Simulation summary

| Crystal | Case | Method | Remark | Electronic energy of the fourth transition state relative to the separated reactants (Si-O breaks) [kJ/mol] | Electronic energy of the product complex relative to the separated reactants [kJ/mol] |
|---|---|---|---|---|---|
| SiF<sub>3</sub>-OSiH<sub>3</sub> + H2O Si-O bond-cleavage step in water with CH3COOH help, on a cluster model of SiO<sub>2</sub> | associative pathway, 3 additional explicit waters, etchant concentration 1 mol/L | ωB97M-V/SMD//B3LYP-D4 | this method missed its lab check | -35.5 | -42.0 |